Calculated properties

Formula & Space group & Theory & Modulus of rigidity [GPa] & E [GPa] & lab value \\
\hline
NiSi₂ & Fm-3m & r2SCAN & 58 & 156 & - \\
Y3PtGe2 & Pnma & r2SCAN & 46 & 116 & - \\
CsDyMgTe₃ & Cmcm & r2SCAN+rVV10 & 15 & 36 & - \\
MnFe₁₄Co & Cmmm & r2SCAN & 75 & 197 & - \\
Y₃CoAl₃ & C2/m & r2SCAN & 38 & 96 & - \\
V₃C & Cmcm & r2SCAN & 145 & 366 & - \\
Ti2PdCu2 & Immm & r2SCAN & 52 & 140 & - \\
LiY₄Zn₃ & I4/mmm & r2SCAN & 29 & 75 & - \\
FeCo6 & I4/mmm & r2SCAN & 109 & 278 & - \\
LaIn4 & Cmmm & r2SCAN+rVV10 & 23 & 60 & - \\
Ca₂ZrN₂ & P-3m1 & r2SCAN+rVV10 & 36 & 95 & - \\
alpha-V₂C & - & r2SCAN & 125 & 324 & - \\
Zr5CSb3 & P63/mcm & r2SCAN & 67 & 171 & - \\
NiCu₂ & P-3m1 & r2SCAN+rVV10 & 77 & 203 & - \\
CaTiPd₆ & P4/mmm & r2SCAN & 51 & 135 & - \\
Na₂CdGe₂Se₆ & Cc & r2SCAN & 11 & 28 & - \\
zinc-blende GaP & F-43m & r2SCAN & 58 & 142 & shear modulus = 56.5 GPa, Young's modulus = 140 GPa \\
RbNaTe₅ & Cm & r2SCAN+rVV10 & 7 & 18 & - \\
Ti₂MoPb & Fm-3m & r2SCAN & 43 & 117 & - \\
LiMnSi₂O₆ & P-1 & r2SCAN+U & 55 & 139 & - \\
Fe₂As & P4/nmm & r2SCAN & 34 & 93 & - \\
Zr₃PbN & Cmcm & r2SCAN & 51 & 135 & - \\
Heusler Ni₂NbGa & Fm-3m & r2SCAN & 49 & 135 & - \\
Zn₂Ti₃O₈ & P6₃mc & r2SCAN & 56 & 151 & - \\
Sn₂Te₂Se & R-3m & r2SCAN+rVV10 & 10 & 29 & - \\
Ge₂Te₃ & C2/c & r2SCAN+rVV10 & 7 & 18 & - \\
Tm₁₃In₂ & P-1 & r2SCAN & 25 & 64 & - \\
TiV₂O₆ & Cm & r2SCAN+U & 79 & 202 & - \\
Pt₃SnBi₂ & Cmcm & r2SCAN+rVV10 & 36 & 98 & - \\
Sr₈MgMn₁₅Sb₁₆ & Cm & r2SCAN+rVV10 & 28 & 69 & - \\
SrLaAuSi3 & Fmmm & r2SCAN & 56 & 138 & - \\
NaGaP & C2/m & r2SCAN+rVV10 & 23 & 57 & - \\